DFT results

With DFT-r2SCAN, we obtain for CuAg$_{2}$AsS$_{4}$(101) (space group I$\bar{4}$) (terminated by half a layer of Ag over S and Cu and, on the other side, terminated by half a layer of Ag over S) a mean surface energy of 0.30 J/m² and a mean tensile surface stress averaged over directions of -0.4 N/m. With DFT-r2SCAN, we obtain for the (11-1) surface of bismuth iridium oxide (Bi2IrO6) (space group Pc, No. 7) (top layer O, then O and O and, on the other side, top layer 2 O, then Bi) a mean surface energy of 0.68 J/m² and a mean tensile surface stress averaged over directions of 0.3 N/m. With DFT-r2SCAN, we obtain for TiP$_{2}$S$_{6}$(111) (space group Fdd2) (terminated by half a layer of S over P and, on the other side, terminated by half a layer of S over S, S, S and TiP) a mean surface energy of 0.20 J/m² and a mean tensile surface stress averaged over directions of 0.1 N/m. With r2SCAN+rVV10, we obtain for the (111) surface of antiperovskite La3AlN (space group Pm-3m) (ending in La3Al over N and, on the other side, ending in N over La3Al) a mean surface energy of 1.28 J/m² and a mean tensile surface stress averaged over directions of 0.7 N/m. Calculations on In$_{5}$La$_{3}$(001) (space group Cmcm) (terminated by LaIn$_{3}$ over In and, on the other side, terminated by In over 2 La) with DFT-r2SCAN yield a mean surface energy of 0.95 J/m² and a mean tensile surface stress averaged over directions of 1.2 N/m. Calculations on GaCo$_{4}$Mn$_{2}$Si(10$\bar{1}$1) (space group R$\bar{3}$m) (terminated by Co over Ga and, on the other side, terminated by Mn over Co and Si) with DFT-r2SCAN yield a mean surface energy of 2.44 J/m² and a mean tensile surface stress averaged over directions of 2.1 N/m. With DFT-r2SCAN, we obtain for the (010) surface of Zr6O11 (space group Pmm2) (ending in Zr3O5 over Zr3O6 and, on the other side, ending in Zr3O6 over Zr3O5) a mean surface energy of 1.41 J/m², a filled surface states above valence top of 0.20 eV and a mean tensile surface stress averaged over directions of 1.7 N/m. With DFT-r2SCAN, we obtain for the (001) surface of BaGaN (space group C2/m) (ending in N over N and, on the other side, ending in Ba over 2 Ga) a mean surface energy of 0.87 J/m² and a mean tensile surface stress averaged over directions of -0.7 N/m. With DFT-r2SCAN, we obtain for the (001) surface of Bi6ZnO8(SO4)2 (space group C2) (ending in half a plane of O over O) a mean surface energy of 0.64 J/m² and a mean tensile surface stress averaged over directions of -0.1 N/m. Calculations on In$_{2}$Ag$_{2}$TeS$_{3}$(001) (space group C2) (terminated by S over In and, on the other side, terminated by Ag over Te) with r2SCAN+rVV10 yield a mean surface energy of 0.47 J/m² and a mean tensile surface stress averaged over directions of 0.3 N/m. With DFT-r2SCAN, we obtain for the (101) surface of Ta2Co2AlSb (space group I-42d) (ending in TaSb over Co and TaAl and, on the other side, ending in Co over TaSb, Co and TaAl) a mean surface energy of 2.48 J/m² and a mean tensile surface stress averaged over directions of 2.9 N/m. With DFT-r2SCAN, we obtain for the (101) surface of WBe12 (space group I4/mmm) (ending in Be over 4 Be and, on the other side, ending in Be over WBe4) a mean surface energy of 2.36 J/m² and a mean tensile surface stress averaged over directions of 1.9 N/m. With DFT-r2SCAN, we obtain for NiGdGe$_{3}$(001) (space group Cmmm) (terminated by GdGe over NiGe$_{2}$ and, on the other side, terminated by NiGe$_{2}$ over GdGe) a mean surface energy of 1.41 J/m² and a mean tensile surface stress averaged over directions of 1.5 N/m. With DFT-r2SCAN, we obtain for SnCu$_{3}$(100) (space group Pm$\bar{3}$m) (terminated by CuSn over 2 Cu and, on the other side, terminated by 2 Cu over CuSn) a mean surface energy of 1.16 J/m² and a mean tensile surface stress averaged over directions of 1.1 N/m. With DFT-r2SCAN, we obtain for L12 Pb$_{3}$Na(100) (terminated by 2 Pb over NaPb and, on the other side, terminated by NaPb over 2 Pb) a mean surface energy of 0.34 J/m² and a mean tensile surface stress averaged over directions of 1.4 N/m. Calculations on V$_{7}$TiO$_{12}$(001) (space group P1) (terminated by 2 O over 2 V and, on the other side, terminated by 2 O over TiV) with DFT-r2SCAN yield a mean surface energy of 1.41 J/m² and a mean tensile surface stress averaged over directions of 0.7 N/m.